Calculated properties

O diffusion along the coincidence interface of Cu(111) with β-Si3N4(0001), domain-matched at 9:1 surface unit cells, 0° twist, Si3N4 carrying strains of -0.3% and -0.3% / r2SCAN (remark: this method missed its lab check; an idealized interface) / energy of substitutional O relative to the lowest-energy O configuration there: 0.26 eV / interstitial O energy relative to the most stable O site there: 0.00 eV
O diffusion along the coincidence interface of Rh(111) with N-terminated WC-type TaN(0001), matched at 16:13 surface cells, rotated by 13.9°, TaN strained by 1.5% and 1.5% / RPBE (remark: the same calculation in r2SCAN missed its lab check; an idealized interface) / energy of substitutional O relative to the lowest-energy O configuration there: 0.00 eV / interstitial O energy relative to the most stable O site there: 1.03 eV